Calculated properties

Q: What does r2SCAN+rVV10 give for the etch step (*Ge)2(*GeH)Si(OH) + H2O(g) + H2O(g) → (*Ge)2Si(OH)2 + *GeH2 + H2O(g) (H2O breaking the Si-Ge dimer bond, with a second H2O as the proton's relay) on Si0.5Ge0.5(100) with each Si–Ge dimer capped by OH at Si and H at Ge, alternating sides along the row (at the Si that starts bonded to O at 1.66, Ge at 2.39, Ge at 2.39 and Ge at 2.46 Å, whose 2.46 Å bond breaks, 1.22 nm² cell) (remark: one random arrangement of the alloy)?
A: The outward dipole moment of the cell at the TS relative to the unreacted surface is 0.21 e Å, the Hirshfeld (stockholder) charge of the reacting germanium atom in the activated complex is -0.09 e, the Hirshfeld (stockholder) charge of the reacting silicon atom in the activated complex is 0.28 e and the change in outward dipole moment per cell after the reaction step and removal of any gaseous product, relative to the surface before the step is -0.16 e Å.

Q: What does r2SCAN+rVV10 give for the etch step (*O)2SiF2 + ClF3(g) → (*O)SiF3 + *OClF2 (ClF3 breaking the Si-O back bond) on amorphous SiO2 with 4.1 F per nm² (at the Si that starts bonded to F at 1.56, F at 1.58, O at 1.60 and O at 1.61 Å, whose 1.61 Å bond breaks, 1.45 nm² cell) (remark: one patch of a glass that a learned potential made; one site of one small amorphous model; the surface is metastable, as it has a lower form)?
A: The outward dipole moment of the cell at the TS relative to the unreacted surface is 0.28 e Å and the outward dipole moment of the cell with the products adsorbed, relative to the unreacted surface is -0.12 e Å.

Task: estimate the r2SCAN+rVV10 result for the etch step (*Si)3SiCl + HF(g) → (*Si)2SiClF + *SiH (HF breaking the Si-Si back bond) on (111) surface of silicon with every outermost atom terminated by a single hydrogen atom (1.15 nm² cell) (remark: other bonds change too).
Answer: outward dipole moment of the cell with the products adsorbed, relative to the unreacted surface -0.08 e Å

Q: What does r2SCAN+rVV10 give for the etch step (*N)2Si(OH)2 + H2O(g) → (*N)Si(OH)3 + *NH (H2O breaking the Si-N back bond; once the site has reacted with 1 H2O) on amorphous Si3N4 surface terminated with 4.3 NH2 and 4.3 NH per nm² (at the Si that starts bonded to O at 1.65, O at 1.66, N at 1.74 and N at 1.74 Å, whose 1.74 Å bond breaks, 1.16 nm² cell) (remark: its edge-sharing tetrahedra may be unusually reactive; one patch of a glass that a learned potential made; one site of one small amorphous model; the surface is metastable, as it has a lower form)?
A: The outward dipole moment of the cell with the products adsorbed, relative to the unreacted surface is -0.25 e Å.

Task: estimate the r2SCAN+rVV10 result for the etch step (*Ge)(*GeH)2Ge(OH) + H2O(g) + NH3(g) → (*Ge)(*GeH)Ge(OH)2 + *GeH2 + NH3(g) (H2O breaking the Ge-Ge chain bond, with NH3 as the proton's relay) on (110) surface of germanium with every outermost atom terminated by a single hydrogen atom (1.36 nm² cell).
Answer: outward dipole moment of the cell at the TS relative to the unreacted surface 0.63 e Å, Hirshfeld (stockholder) charge of the reacting oxygen atom in the activated complex -0.30 e, Hirshfeld (stockholder) charge of the reacting nitrogen atom in the activated complex -0.14 e and change in outward dipole moment per cell after the reaction step and removal of any gaseous product, relative to the surface before the step 0.00 e Å